{"compound": "KGeNO", "space_group": "Pca2₁, no. 29", "system": "(100)-oriented surface, 5.7-Å-thick slab", "method": "DFT-HSE06", "calculated lowest direct bandgap [eV]": 3.374}
{"compound": "Ca₂H₃Br", "space_group": "P-3m1, no. 164", "method": "DFT-PBEsol", "calculated lowest direct bandgap [eV]": 1.684}
{"compound": "Hg₂SSe", "space_group": "I-42d, no. 122", "system": "(110)-oriented surface, 12.7-Å-thick slab", "method": "PBEsol+D3(BJ)", "calculated lowest direct bandgap [eV]": 0.361}
{"compound": "InSiTe₃", "space_group": "C2/m, no. 12", "system": "atomically thin sheet, thickness of 2 layers", "method": "HSE06+D3", "calculated lowest direct bandgap [eV]": 1.373}
{"compound": "GaAl₂B₂N₅", "space_group": "Imm2, no. 44", "system": "(010)-oriented surface, 21.4-Å-thick slab", "method": "DFT-PBEsol", "calculated lowest direct bandgap [eV]": 2.083}
{"compound": "KMg₂Cd₂As₃", "space_group": "R-3m, no. 166", "system": "(11-20)-oriented surface, 6.6-Å-thick slab", "method": "HISS", "calculated lowest direct bandgap [eV]": 1.521}
{"compound": "BiPO₄", "space_group": "Cmcm, no. 63", "system": "(100)-oriented surface, 10.5-Å-thick slab", "method": "PBEsol+D3(BJ)", "calculated lowest direct bandgap [eV]": 3.265}
{"compound": "BaAl₂Ti₂O₈", "space_group": "P-3, no. 147", "system": "(10-11)-oriented surface, 4.1-Å-thick slab", "method": "DFT-HSE06", "calculated lowest direct bandgap [eV]": 5.549}
{"compound": "MgZn₄S₄Se", "space_group": "Imm2, no. 44", "system": "(100)-oriented surface, 5.8-Å-thick slab", "method": "DFT-HSE06", "calculated lowest direct bandgap [eV]": 3.132}
{"compound": "Li5NBr2", "space_group": "Immm", "system": "(010) surface, 14.9 Å film", "method": "HISS", "calculated lowest direct bandgap [eV]": 2.562}
{"compound": "Ag3BrI2", "space_group": "Imm2", "system": "(010) surface, 6.7 Å film", "method": "DFT-HSE06", "remark": "doubtful", "calculated lowest direct bandgap [eV]": 3.108}
{"compound": "Ba₂Y₂O₅", "space_group": "C2/m, no. 12", "system": "(010)-oriented surface, 4.3-Å-thick slab", "method": "HSE12", "calculated lowest direct bandgap [eV]": 3.953}
{"compound": "Ba₂GeO₂S₂", "space_group": "P2₁/m, no. 11", "system": "(010)-oriented surface, 12.2-Å-thick slab", "method": "DFT-r2SCAN", "calculated lowest direct bandgap [eV]": 3.610}
{"compound": "Ag₂PdSnF₈", "space_group": "P-1, no. 2", "system": "(110)-oriented surface, 11.2-Å-thick slab", "method": "HSEsol", "calculated lowest direct bandgap [eV]": 2.813}
{"compound": "Sc₃Ga₂N₅", "space_group": "Immm, no. 71", "system": "(010)-oriented surface, 8.9-Å-thick slab", "method": "HISS", "calculated lowest direct bandgap [eV]": 2.607}
{"compound": "Mg₂GeSiO₆", "space_group": "P2₁/c, no. 14", "system": "(010)-oriented surface, 5.0-Å-thick slab", "method": "HISS", "calculated lowest direct bandgap [eV]": 5.524}
{"compound": "WSTe", "space_group": "Imm2", "system": "sheet, 1 layer", "method": "HSE06+D3(BJ)", "calculated lowest direct bandgap [eV]": 1.692, "hole effective mass mh* harmonically averaged over directions [m_e]": 0.393}
{"compound": "Mg2SeTe", "space_group": "P4/mmm", "system": "(110) surface, 14.3 Å film", "method": "HSEsol", "calculated lowest direct bandgap [eV]": 1.718}
{"compound": "BaAu2SnS4", "space_group": "I222", "system": "(010) surface, 3.8 Å film", "method": "DFT-r2SCAN", "calculated lowest direct bandgap [eV]": 2.603}
{"compound": "MgHgS₂", "space_group": "Pna2₁, no. 33", "system": "(010)-oriented surface, 8.1-Å-thick slab", "method": "DFT-r2SCAN", "calculated lowest direct bandgap [eV]": 2.406}
{"compound": "K₂NaNbSe₄", "system": "film, in (100) orientation,, film thickness ~12 Å, plane indexed on the ordered lattice", "method": "TM", "calculated lowest direct bandgap [eV]": 1.720}
{"compound": "CsBr3", "space_group": "Pnma", "system": "(010) surface, 13.1 Å film", "method": "HISS+SOC", "calculated lowest direct bandgap [eV]": 3.730}
{"compound": "Ca₆S₅", "space_group": "C2/m, no. 12", "method": "SOGGA", "remark": "doubtful: the gap is so narrow that the bands may be crossed or inverted", "calculated lowest direct bandgap [eV]": 0.151}
{"compound": "TeSO4", "space_group": "Ima2", "method": "DFT-HSE06", "calculated lowest direct bandgap [eV]": 4.720}
{"compound": "Pb₂Bi₂S₅", "space_group": "P-3m1, no. 164", "system": "atomically thin sheet, 1-layer", "method": "rev-vdW-DF2", "calculated lowest direct bandgap [eV]": 1.018}
{"compound": "K₂HOCl", "space_group": "P2₁/m, no. 11", "method": "DFT-HSE06", "calculated lowest direct bandgap [eV]": 5.406}
{"compound": "SnSSe", "space_group": "C2/c", "system": "sheet, 3 layers", "method": "HSE06+D3", "calculated lowest direct bandgap [eV]": 2.003}
{"compound": "CdC₄N₂H₄Cl₂", "space_group": "C2/m, no. 12", "system": "(100)-oriented surface, 17.3-Å-thick slab", "method": "DFT-HSE06", "calculated lowest direct bandgap [eV]": 4.016}
{"compound": "La₂ZnPtO₆", "space_group": "R-3, no. 148", "system": "(11-20)-oriented surface, 5.7-Å-thick slab", "method": "WC", "calculated lowest direct bandgap [eV]": 0.505}
{"compound": "CdAlSbS", "space_group": "R3m, no. 160", "system": "(11-20)-oriented surface, 8.5-Å-thick slab", "method": "HISS", "calculated lowest direct bandgap [eV]": 2.397}
{"compound": "BeZn₃SeTe₃", "space_group": "Cm, no. 8", "system": "(010)-oriented surface, 4.1-Å-thick slab", "method": "PBEsol+D3(BJ)", "calculated lowest direct bandgap [eV]": 3.168}
{"compound": "LaHfSbO₆", "space_group": "P312, no. 149", "system": "(11-20)-oriented surface, 10.8-Å-thick slab", "method": "DFT-HSE06", "calculated lowest direct bandgap [eV]": 4.508}